At the SG4 level, Sb(Hf) in hafnium nickel silicide (HfNi2Si2) in I4/mmm, No. 139 (site fraction 1/5) shows a substitution energy of 4.11 eV.
At the DFT (LDA) level, neutral V(As) (6-fold site) in Te3As4 in R-3m, No. 166 (49-atom supercell) (remark: doubtful) shows a DOS within ~0.4 eV of EF of 0.289 states/eV per atom.
According to DFT-r2SCAN, Si(Al) (site 3 of 3) in Au8Al3 intermetallic in R-3c, No. 167 (site fraction 1/12) has a substitution energy of 1.70 eV.
At the DFT-PBEsol level, a (100)-oriented surface of magnesium hafnium oxide (Mg2HfO4) in C2/m, No. 12 (5.3 Å thick layer) shows an electron affinity (EA) of 2.12 eV.
According to r2SCAN+D3(BJ), a two-dimensional structure of Sn4GeS5Se5 in Cm, No. 8 (1L nanosheet) has a formation energy of -0.37 eV per atom.
According to DFT-HSE06, neutral V(Ti) in potassium titanium sulfide (K2TiS3) in C2/c, No. 15 (24-atom supercell, referenced to the pure elements) (remark: doubtful: it includes the strain energy of another functional's geometry) has a formation energy E_f of 6.41 eV.
At the DFT-r2SCAN level, Cs4AuHCl2 in P2/m shows a unit-cell parameter a of 8.553 angstrom, a lattice parameter b of 4.919 angstrom and a unit-cell parameter c of 8.562 angstrom.
At the DFT-HSE06 level, Cd substituting for Bi in BiInS3 in Pnma (1 in 8) (remark: doubtful: it includes the strain energy of another functional's geometry) shows a substitution energy of 1.44 eV.
At the DFT-PBEsol level, Cd(Si) in Fe5B2Si in I4/mcm, No. 140 (site fraction 1/4) (remark: doubtful: it relaxed to a cell whose proportions differ from the given one's by over 8%) shows a DOS within ~0.4 eV of EF of 0.872 states/eV per atom, a degree of spin polarisation around EF of -39.95 %, a net magnetic moment of the simulation cell (spin only) of 32.61 μ_B and a largest local spin magnetic moment μ_spin of 1.987 μ_B.
According to PET-OMat-S+D3(BJ) (machine-learned potential), ordered AlP0.75As0.25 in P3m1, No. 156 has a bulk modulus B0 of 85 GPa.
According to HISS, Cu4SnPb7 intermetallic in P-43m, No. 215 has a mixing energy relative to CuSn2 and CuPb2 in the Fm-3m structure of 3.869 meV per atom.
According to DFT-r2SCAN, Na8SbSe7 in Cm, No. 8 (far configuration) has a minimum Sb–Sb separation of 4.520 angstrom.
According to DFT-HSE06, neutral Sr(i) in Sr2Au intermetallic in Pnnm, No. 58 (24-atom simulation cell, Au-rich chemical potentials) (remark: doubtful: it includes the strain energy of another functional's geometry) has a formation energy E_f of 1.67 eV.
According to HSEsol, TaNb2N3 in P-3m1 has a DOS within ~0.4 eV of EF of 0.139 states/eV per atom.
At the DFT-HSE06 level, Nb substituting for W in HfWO5 in Cc (1 in 4) shows a computed max. energy gap near EF of 1.920 eV, a computed energy separation between the highest filled and lowest empty states of 1.868 eV, a net magnetic moment of the simulation cell (spin only) of 1 μ_B and a largest local spin magnetic moment μ_spin of 0.677 μ_B.
According to DFT-PBEsol, a neutral S vacancy (site 1 of 4) in kingstonite (Rh3S4) in C2/m (42-atom cell, S-rich) has a formation energy E_f of 2.60 eV.